Simulation summary

Task: estimate the r²SCAN+rVV10 result for cubic ordered RbBr$_{0.75}$Cl$_{0.25}$ (#221).
Answer: atomic volume 39.0 Å3/atom

Task: estimate the r²SCAN result for rhombohedral HoB$_6$O$_9$(OH)$_3$ (#161).
Answer: atomic volume 9.5 Å3/atom

Q: What does r²SCAN give for orthorhombic BaRh$_3$Ge$_6$ (#63)?
A: The atomic volume is 19.4 Å3/atom.

Q: What does r²SCAN give for YMn2CP (Cmcm)?
A: The atomic volume is 14.0 Å3/atom.

Q: What does r²SCAN give for monoclinic Sm$_5$Ir$_2$ (#15)?
A: The atomic volume is 27.7 Å3/atom.

Task: estimate the r²SCAN result for KLuBeF6 (P21/m).
Answer: atomic volume 12.7 Å3/atom

Task: estimate the r²SCAN result for ThCr2Si2-type RbCo2Se2 (I4/mmm).
Answer: atomic volume 22.0 Å3/atom

Task: estimate the r²SCAN+rVV10 result for orthorhombic SrYAgSe$_3$ (#62).
Answer: atomic volume 25.3 Å3/atom

Task: estimate the r²SCAN result for triclinic ordered La$_2$Sn$_{0.5}$Si$_{0.5}$ (#2).
Answer: atomic volume 32.3 Å3/atom

Q: What does r²SCAN give for orthorhombic PbIn$_2$PuO$_8$ (#65)?
A: The atomic volume is 13.5 Å3/atom.

Task: estimate the r²SCAN+rVV10 result for orthorhombic CsBa$_2$I$_5$ (#71).
Answer: atomic volume 48.2 Å3/atom

Task: estimate the r²SCAN result for tetragonal CePt$_2$GeSi (#129).
Answer: atomic volume 18.4 Å3/atom